Calculated properties

- Na atom inserted into amorphous Si₂N₂O, charge +1, Fermi level at the gap centre, ⟨lowest-energy site⟩ averaged over the simulation cells: PBEsol on r2SCAN geometries (remark: not checked against measurements; a learned potential made the glass; the guest binds to a flaw of the glass in some cells) solution energy (against bulk Na) -1.36 eV, solution energy (against a free Na atom) -2.52 eV
- Hf₀.₂₅Zr₀.₇₅O₂ in space group Pca2₁ (No. 29), zero pressure, single Zr₂₄Hf₈O₆₄ SQS realization, lowest switching path found with all atoms free to move independently, 32 f.u.: HSE06 on r2SCAN+rVV10 geometries (remark: not checked against measurements; its saddle is one of uniform reversal) switching barrier 49.4 meV per formula unit
- dissociation of adsorbed AlH₃Cl into adsorbed AlH₂Cl and H on Cu(111): rev-vdW-DF2 (remark: this method missed its lab check) activation barrier from the adsorbed reactant 0.09 eV
- clean Si(001)-2x1, one subsurface Sn just under the site, reaction Si2H6(g) → Si2H5* + H* (dissociative adsorption) at the two atoms of one dimer (bare Si and bare Si), surface supercell of 2.36 nm²: RPBE//r2SCAN+rVV10 (remark: not checked against measurements) adsorption energy before reaction (negative if bound) 0.18 eV, reaction energy (from the separated reactants to the product) -1.58 eV
- Al2O3 on In-terminated InAs(001), O atom (bonded to 2 Al at 1.72 to 1.74 Å with an angle of 126°; 5.6 Å into the amorphous Al2O3 from the interface) in a stack: HSE (remark: one small model of the interface) intrinsic-atomic-orbital (IAO) charge of O (ground state) -0.94 e
- the gas-phase reaction [ZnMe(OtBu)]2 → 2 ZnMe(OtBu): ωB97M(2)//PBE0-D3(BJ) (remark: not checked against measurements) dissociation enthalpy at 298 K 160.9 kJ/mol
- Cl substituting for Al at the Σ9 (221)[1-10] symmetric tilt grain boundary in CsCl-type RuAl, Γ = 1/0.80 atoms/nm²: r²SCAN (remark: not checked against measurements) Rice-Wang change in the work of separation per solute atom (negative if embrittling) (solute at its most stable site on either fracture surface) -3.94 eV, change in the work of separation per area (solute at its most stable site on either fracture surface) -0.79 J/m², free-surface segregation energy from a substitutional site in bulk RuAl (negative if bound) (solute at its most stable site on either fracture surface) -5.13 eV
- germanium (space group Fd-3m) with a substitutional indium concentration of 1.4×10²¹ atoms/cm³ (3.12 at.%), periodically doped with neutral impurities, r2SCAN cell parameters from before doping, excluding SOC, CB edge read at the L point: TASK on r2SCAN geometries (remark: not checked against measurements) band velocity relative to the undoped band's (corrected for the array's band folding, at the Fermi surface) 0.99, spectral weight kept by the unfolded band (at the Fermi surface) 80 %, share of the band on In (at the Fermi surface) 7.4 %, share of the band on the replaced atom before doping (at the Fermi surface) 3.1 %